Formula & Space group & Case & Method & Remark & Result \\
\hline
MgHf2Ir3 & P4/mmm & (101) surface, 12.0 Å film & HSE & - & work function 3.50 eV \\
orthorhombic Ni3PdCu & Cmcm & - & HSE & doubtful & energy of formation -0.13 eV per atom \\
orthorhombic Y3MoC3 & Cmcm & neutral molybdenum-site vacancy, 28-atom supercell, referenced to the pure elements & PET-OMAD-S (machine-learned potential) & - & defect formation energy 5.31 eV \\
hexagonal ScCu2Al3 & P6/mmm & - & r2SCAN+SOC & - & density of states within about 0.4 eV of the Fermi level 0.277 states/eV per atom \\
monoclinic Hg4ZnCd5S6Te4 & Cm & - & r2SCAN+SOC & doubtful: it includes the strain energy of another functional's geometry & energy of formation -0.50 eV per atom \\
rhombohedral Y2CBr2 & R-3m & - & r2SCAN+D3(BJ) & doubtful & hole mass (harmonic mean over directions) 0.978 m_e \\
Ti3Pt2NiSi3 & P3m1 & Au substituting for Pt (site 1 of 2), 1 in 8 & optPBE-vdW & - & calculated widest gap near the Fermi level 0.842 eV; calculated gap between filled and empty levels 0.000 eV \\
(110)-oriented cubic TaPtAl surface & F-43m & 19.1 Å slab & rMS-RPBEl & - & calculated band gap 0.00 eV \\
triclinic LaYRu2Pb2Si2 & P-1 & - & PET-OMat-S (machine-learned potential) & - & highest zone-centre vibration of the computed cell 410.4 cm⁻¹; energy of mixing from LaRuPbSi and YRuPbSi in the P21/m structure 5.524 meV/atom \\
(010)-oriented monoclinic Cu2GeO3 surface & Cc & 10.6 Å slab & HISS & - & electron affinity 4.79 eV \\
Nb4O5 & P42/nmc & - & mBEEF & doubtful: a missing or small moment may come from starting with too little spin, or none & density of states within about 0.4 eV of the Fermi level 0.299 states/eV per atom \\
Tl2HfSe3 & P21/m & - & HSE & - & lattice constant a 8.247 Å; lattice constant b 3.922 Å; lattice constant c 11.00 Å; density 7.757 g/cm³; mean distance to the nearest neighbour 2.790 Å; β of the conventional cell 97.39 ° \\
trigonal HfTi3Al2C2 & P3m1 & magnesium at the titanium position (site 3 of 3), substituted fraction x = 1/12 & r²SCAN & - & lattice constant a 3.121 Å; lattice constant c 13.93 Å; mean distance from the doped site to its 3 nearest neighbours 2.264 Å; change in volume per atom 0.845 % \\
reidite (ZrSiO4) & - & sulfur at the oxygen position, substituted fraction x = 1/16 & GGA-PBEsol & - & substitution energy 5.22 eV \\
rhombohedral Ba2PtCu & R3m & - & HSE & doubtful & mean Fermi velocity 4.187 10⁵ m/s \\
(010)-oriented orthorhombic ordered Mg0.5Zn0.5O surface & Pmc21 & 5.6 Å slab & WC & - & electron affinity 3.04 eV \\